Q: What does HSE06 give for a Si dangling bond (backed by two N and one O) near the interface of SiO2 on Si3N4 (0.7 Å into the amorphous Si3N4 from interface 2) (remark: one site in one model; shallow levels aren't counted; its depth differs with its charge)?
A: The stable charge with the Fermi level at the VBM of amorphous Si3N4 is 1 e and the stable charge with the Fermi level at the CBM of amorphous Si3N4 is -1 e.